Calculated properties

| Formula | System | Method | Remark | ⁷¹Ga quadrupole coupling C_Q (eQV_zz/h) [MHz] |
|---|---|---|---|---|
| underdense amorphous InGaZnO4 of density 5.24 g/cm³ | Ga atom (bonded to 5 O; to 4 O without the defect; 2.52 Å from the defect) at an O vacancy (charge +2; the missing O was bonded to 2 Ga and 1 Zn; nearest metals Zn at 2.3 Å, Ga at 2.5 Å, Ga at 2.7 Å, In at 3.3 Å and Ga at 3.8 Å) | HSE06 on r²SCAN geometries | such values missed their lab check; a learned potential made the glass; includes a lasting rearrangement of the glass | 20.0 |